{"compound": "GaO3Sb", "space_group": "Pcca, orthorhombic", "method": "r2SCAN", "crystallographic density D_x [g/cm3]": 5.941, "nearest-neighbor distance averaged over all atoms [angstrom]": 1.892, "cell parameter a [angstrom]": 5.338, "length of lattice vector b [angstrom]": 5.042, "c [angstrom]": 9.947, "average nearest-neighbor distance at the 4-coordinate Sb site [angstrom]": 2.137}